DFT results

With HSE06, we obtain for BaAg<sub>3</sub>Ge in I4mm a computed bandgap of 0.00 eV.
Calculations on NiIr<sub>7</sub> in Fm-3m with LDA yield a computed bandgap of 0.00 eV.
Calculations on Hg2Ge2P3Sb in C2 (on the lattice of Hg2Ge2P3As) with HSEsol yield a computed bandgap of 0.67 eV.
Calculations on SnSi<sub>3</sub>O<sub>8</sub> in P2/m with HSE06 yield a computed bandgap of 5.13 eV.
With HSE12s, we obtain for YMn2GeSi in #107 a computed bandgap of 0.00 eV.
Calculations on molybdenum(IV) sulfide in R-3m (keeping the HfS<sub>2</sub> lattice) with HISS yield a computed bandgap of 0.00 eV.
Experimentally, HgSe (F-43m) has a band gap of 0.0 eV (zero-gap material). Calculations on HgSe in P42/mnm with HSE06 yield a computed bandgap of 0.00 eV.
With r2SCAN, we obtain for SrGaSi in I4<sub>1</sub>md a computed bandgap of 0.00 eV.
With HSE06, we obtain for Al<sub>3</sub>PSb<sub>2</sub> in I-4m2 (at 1.5 GPa) a computed bandgap of 1.51 eV.
With evGW@r²SCAN, we obtain for AuCoS<sub>2</sub> in R-3m a computed bandgap of 1.54 eV.
With SCAN, we obtain for Sb<sub>3</sub>Al<sub>2</sub>N<sub>5</sub> in I-4m2 (keeping the In<sub>3</sub>Al<sub>2</sub>N<sub>5</sub> lattice) a computed bandgap of 0.00 eV.
As measured, unstrained GeTe (R3m) has an optical gap of 0.5 eV. Calculations on α-germanium(II) telluride (biaxial ε<sub>∥</sub> = -2.4%, (10-10) plane) with r²SCAN0 yield a computed bandgap of 1.27 eV.
With HISS, we obtain for CuGeF<sub>6</sub> in P-1 a computed bandgap of 5.93 eV.
Calculations on CrCoGe in P6<sub>3</sub>/mmc with r2SCAN yield a computed bandgap of 0.00 eV.
Calculations on FrInO<sub>2</sub> in I-42d (uniaxially strained by +1% along [100]) with HSE06 yield a computed bandgap of 3.06 eV.
As measured, BiNbO4 (phase not stated) has a band gap of 2.6 eV. With RS-DDH+SOC, we obtain for bismuth orthoniobate in Pbcn a computed bandgap of 3.44 eV.